DFT results

DFT-r2SCAN gives a Bi<sub>Sb</sub> center in RhZnSb (F-43m, #216) (on 1 of 8 sublattice sites) a substitution energy of 0.70 eV.

DFT-HSE06 gives a neutral H vacancy (site 2 of 2) in CaH2CdO2Cl2 (P3m1) (32-atom cell) a computed widest gap near the Fermi level of 3.070 eV, a computed gap between filled and empty levels of 3.070 eV, a net spin moment of the cell of 1 μB and a largest spin moment on one atom of 0.908 μB.

PET-OMat-S (machine-learned potential) gives ScInMnMoO<sub>6</sub> (R3, #146) an elastic constant C44 of 43.78 GPa, a highest zone-centre vibration of the computed cell of 596.8 cm⁻¹, an energy of mixing from Sc2MnMoO6 and In2MnMoO6 in the R3 structure of 6.885 meV/atom, a Poisson's ratio (Hill average) of 0.365, a longitudinal speed of sound in a polycrystal of 6.255 km/s and a transverse speed of sound in a polycrystal of 2.884 km/s.

DFT-r2SCAN gives CdIn<sub>2</sub>SnAsP<sub>3</sub> (Cm, #8) a mean distance from As to its 4 nearest neighbours of 2.630 Å and a mean distance from P to its 4 nearest neighbours of 2.558 Å.

DFT (LDA) gives the (10-10) surface of Mg3TiRh4 (R-3m) (5.0 Å film) a work function of 3.80 eV.

r²SCAN+SOC predicts that a Cd<sub>Pd</sub> center (6-fold site) in BaPd<sub>5</sub> (P6/mmm, #191) (on 1 of 30 sublattice sites) has a density of states within about 0.4 eV of the Fermi level of 0.799 states/eV per atom.

r²SCAN+rVV10 predicts that RbCrS<sub>2</sub>O<sub>8</sub> (P-3, #147) has a largest spin moment on one atom of 2.565 μB.

DFT-r2SCAN predicts that Al3In5P8 (C2/m) has a density of states within about 0.4 eV of the Fermi level of 0.221 states/eV per atom.